PKU-5 (Al4B6O15), F on O's site, site 9b at 0.17 0.8 0.9
functional: r2SCAN with HSE06 band edges
no-phonon line energy for hole trapping by the defect in charge state -1: 4.67 eV
E_rel (h⁺ capture at q = -1): 2.36 eV
mean phonon energy E_ph for capture of a hole by the -1 charge state: 89 meV
Huang–Rhys factor S (lower bound, hole capture, q = -1): 26.7
classical barrier height E_b for nonradiative h⁺ capture at q = -1: 0.56 eV
luminescence band maximum for radiative capture of a hole by the defect with charge -1: 2.30 eV

rock-salt magnesia, pair made of a boron substitutional on magnesium and a lithium substitutional on magnesium
functional: HSE06
remark: at or just beyond a band edge in HSE06
(1−/2−) level relative to the valence band maximum: 6.56 eV
(1−/2−) level's depth below the conduction band minimum: -0.02 eV

tetragonal AgMg₂InS₄ in I4̄2m, tetragonal, lithium substitutional on magnesium
functional: r2SCAN with HSE06 band edges
remark: further charges may be stable
zero-phonon line energy E_ZPL for capture of an electron by the defect with charge 0: 2.02 eV
relaxation energy for electron capture in charge state 0: 0.31 eV
average phonon energy for electron capture in charge state 0: 34 meV
Huang–Rhys factor (lower bound) for electron capture in the 0 charge state: 9.2
classical activation energy for non-radiative electron capture by a centre of charge 0: 2.32 eV
emission peak energy for radiative electron capture in charge state 0: 1.71 eV

tetragonal Zr₂CoH₅ in P4/ncc, tetragonal, (211) slab, outermost layer H, subsurface H and H
functional: r2SCAN
half the trace of the surface stress tensor (tensile positive): 1.9 N/m